According to RPBE at r2SCAN's lattice, N at the O position next to a Zn vacancy in wurtzite ZnO [P6₃mc, #186] (charge state -2, Cs symmetry) has a mean distance from N to 3 Zn neighbours (for the defect's N) of 1.897 Å.